Crystal  Space group  Case  Functional  Remark  Result
trigonal CoNi2  P-3m1, #164  -  LDA (VWN)  -  density of states within about 0.2 eV of the Fermi level 1.197 states/eV per atom; mean Fermi velocity 3.051 10⁵ m/s; spin polarisation near the Fermi level -73.03 %; largest spin moment on one atom 1.645 μB
tetragonal YHg2Al2  I4/mmm, #139  on the lattice of YAu2Al2  r²SCAN  -  density of states within about 0.2 eV of the Fermi level 0.202 states/eV per atom
AlB2-type NbB2  -  -  rSCAN  -  density of states within about 0.2 eV of the Fermi level 0.341 states/eV per atom; mean Fermi velocity 8.388 10⁵ m/s
monoclinic Sc2PdSi2  C2/m, #12  +2.4% uniaxial strain along [001]  MS0  doubtful: the average over energy may be far from the value at the Fermi level itself, and can even change the other way  density of states within about 0.2 eV of the Fermi level 0.673 states/eV per atom
rhombohedral Ni2ZnSn4  R-3m, #166  -  OFR2  -  density of states within about 0.2 eV of the Fermi level 0.387 states/eV per atom
hexagonal PuRhGa  P-62m, #189  -  HISS  not the ground state  density of states within about 0.2 eV of the Fermi level 0.564 states/eV per atom; spin polarisation near the Fermi level 7.68 %; largest spin moment on one atom 4.803 μB
Sc2CoAl4Ge2  I4/mmm  -2.4% biaxial strain in the (100) plane  HSE  -  density of states within about 0.2 eV of the Fermi level 0.196 states/eV per atom; energy relative to the unstrained cell 15.51 meV/atom; mean in-plane stress, positive in tension -6.504 GPa
monoclinic Mo5Rh3Ni2  Cm, #8  at 10 GPa  r²SCAN+rVV10  -  density of states within about 0.2 eV of the Fermi level 0.841 states/eV per atom
cubic PuGe3  Pm-3m, #221  -  HISS  not the ground state  density of states within about 0.2 eV of the Fermi level 0.571 states/eV per atom; spin polarisation near the Fermi level 23.49 %; largest spin moment on one atom 4.637 μB
IrPt2PdSi4  Pm  -1.6% uniaxial strain along [001]  r²SCAN+rVV10  -  density of states within about 0.2 eV of the Fermi level 0.215 states/eV per atom
tetragonal CoNi4Ag3  P4mm, #99  +3% biaxial strain in the (100) plane, other dimensions held  r²SCAN  -  density of states within about 0.2 eV of the Fermi level 0.823 states/eV per atom; spin polarisation near the Fermi level -62.62 %; largest spin moment on one atom 2.069 μB
hexagonal LiBa2AuAs2  P-6m2, #187  -  PBEsol+D3(BJ)  -  density of states within about 0.2 eV of the Fermi level 0.024 states/eV per atom
orthorhombic RhPd5  Cmmm, #65  -  r²SCAN+SOC  -  density of states within about 0.2 eV of the Fermi level 1.923 states/eV per atom
tetragonal LaPtPb2Si  I4mm, #107  +1.2% uniaxial strain along [110]  r²SCAN  -  density of states within about 0.2 eV of the Fermi level 0.270 states/eV per atom; energy relative to the unstrained cell 0.822 meV/atom; uniaxial stress, positive in tension 0.784 GPa
tetragonal PbWF6  I4/m, #87  -  GGA-PBEsol  -  density of states within about 0.2 eV of the Fermi level 1.905 states/eV per atom
tetragonal K2Tl3  I4/mmm, #139  -  DFT-LDA  doubtful  density of states within about 0.2 eV of the Fermi level 0.336 states/eV per atom